When Cd2SSe (Pmc21) is calculated with DFT-PBEsol, the total-energy difference E − E(ordered Cm) is -2.545 meV per atom.

We ran PBEsol+D3 on orthorhombic aluminum gallium arsenide AlGaAs2 (No. 31) and found that its total-energy difference E − E(ordered Cm) is -0.137 meV per atom.

We ran PET-OMAD-S (machine-learned potential) on triclinic indium gallium aluminum antimonide InGaAlSb3 (No. 1) (P1 order with 56% unlike pairs) and found that its total-energy difference E − E(ordered Cm) is 0.163 meV per atom.

When monoclinic As1 Ga3 P2 (No. 8) (Imm2 order) is calculated with GFN1-xTB (tight binding), the total-energy difference E − E(ordered Cm) is -2.162 meV per atom.

When triclinic As2 Ga4 P1 Sb1 (No. 1) (P1 order with 60% unlike pairs) is calculated with DFT-PBEsol, the total-energy difference E − E(ordered Cm) is -0.667 meV per atom.

When Ge2BiSbTe5 (P1) (P1 order with 67% unlike pairs) is calculated with DFT-HSE06 (remark: doubtful: it includes the strain energy of another functional's geometry), the total-energy difference E − E(ordered Cm) is 5.292 meV per atom.

When orthorhombic gallium aluminum phosphide GaAl2P3 (No. 36) (Cmc21 order with 56% unlike pairs) is calculated with GFN1-xTB (tight binding), the total-energy difference E − E(ordered Cm) is -4.844 meV per atom.

We ran HSE03 on triclinic S2 Se1 Te1 Zn4 (No. 1) (P1 order with 50% unlike pairs) (remark: doubtful: it includes the strain energy of another functional's geometry) and found that its total-energy difference E − E(ordered Cm) is 6.550 meV per atom.

When triclinic Ge1 N2 O1 Si1 (No. 1) (P1 order with 62% unlike pairs) is calculated with DFT (LDA), the total-energy difference E − E(ordered Cm) is -2.636 meV per atom.

When Li3PSeS3 (Ama2) is calculated with DFT-PBE, the total-energy difference E − E(ordered Cm) is 2.685 meV per atom.

We ran DFT-PBE on monoclinic As1 In5 N1 P3 (No. 9) (Cc order with 42% unlike pairs) and found that its total-energy difference E − E(ordered Cm) is -1.407 meV per atom.

When triclinic indium gallium aluminum nitride InGa3AlN5 (No. 1) (P1 order with 80% unlike pairs) is calculated with DFT (LDA) (remark: doubtful: it includes the strain energy of another functional's geometry), the total-energy difference E − E(ordered Cm) is -2.621 meV per atom.